{"formula": "trigonal GeSi5", "sg": "No. 156", "case": "In_{Ge} (site 2 of 2), 1-in-6 replacement", "xc": "PET-OMAD-S (machine-learned potential)", "energy of substitution [eV]": 1.18}
{"formula": "tetragonal TiWRu2", "sg": "No. 123", "xc": "DFT (PBE)", "mean atomic volume [Å3/atom]": 14.8}
{"formula": "Si3GeO8", "sg": "P2", "xc": "SevenNet-0+D3(BJ) (machine-learned potential)", "mean atomic volume [Å3/atom]": 8.1}
{"formula": "trigonal Zn2STe", "sg": "No. 156", "case": "(11-20)-oriented surface, t_film = 6.1 Å", "xc": "HSE06@PBE", "ionization potential (IP) [eV]": 6.16}
{"formula": "B1 zinc oxide", "case": "(110)-oriented surface, t_film = 9.2 Å", "experiment": "ZnO (P63mc): electron affinity = 4.35 eV (approximate)", "xc": "BLYP+D3", "electron affinity [eV]": 4.73}
{"formula": "Cu2WP2Cl2", "case": "V_{P}^{0} in a sheet, 28-atom simulation cell", "xc": "DFT (PBEsol)", "remark": "doubtful: the moment doesn't fit the electron count, so bands are partly filled on this k-mesh", "theoretical largest gap near E_F [eV]": 0.350, "theoretical E_LUMO − E_HOMO [eV]": 0.000}
{"formula": "WVS2Se2", "sg": "P3m1", "case": "P substituting for S (next to 3 V), 25% P", "xc": "DFT-LDA", "remark": "doubtful: the smearing may have much effect on the result", "spin polarisation of the electronic states near the Fermi level [%]": -1.57, "M_tot per cell [μB]": 0.293, "largest local magnetic moment (spin contribution) [μB]": 0.258}
{"formula": "orthorhombic NaSi2N3", "sg": "No. 36", "case": "(110)-oriented surface, t_film = 4.8 Å", "xc": "DFT-LDA", "electron affinity [eV]": 1.71}
{"formula": "rhombohedral Mg2TiSiO6", "sg": "No. 146", "xc": "DFT (PBEsol)", "formation energy per atom [eV per atom]": -2.92}
{"formula": "orthorhombic hafnium oxide (HfO2)", "sg": "No. 18", "case": "(010)-oriented surface, t_film = 10.3 Å", "experiment": "HfO2 (phase not stated): electron affinity = 2.7 eV", "xc": "DFT (PBEsol)", "electron affinity [eV]": 1.73}
{"formula": "rhombohedral bismuth ferrite", "sg": "No. 161", "case": "Mn_{Fe}, 1-in-6 replacement", "xc": "DFT (PBE)", "M_tot per cell [μB]": 1, "largest local magnetic moment (spin contribution) [μB]": 3.888}
{"formula": "trigonal TaWMo", "sg": "No. 156", "case": "(11-20)-oriented surface, t_film = 4.5 Å", "xc": "DFT (PBEsol)", "remark": "doubtful: it includes the strain energy of another functional's geometry", "surface energy σ [J m-2]": 3.13}